bare α-Al2O3(0001), surface Al atom (bonded to 3 O, and to Cl of the adsorbate; 0.5 Å above the adsorbate-free surface's top heavy atom) beside the adsorbed product of the step SiMe3Cl → SiMe3* + Cl*, coverage 0.73 per nm² by r2SCAN on r2SCAN+rVV10 geometries (remark: the product may have lower forms) → Bader charge of Al (ground state) 2.47 e, Bader charge of Al (with the core hole, counting its charge) 2.90 e
wurtzite aluminum nitride, substitutional P on the Al site (P_Al), charge -2, atom: Al with 5 N at 1.93 to 2.07 Å, 4.6 Å from the defect by r2SCAN meta-GGA → Bader charge of Al (ground state) 2.42 e, change in the Bader charge of Al (from the perfect crystal) 0.02 e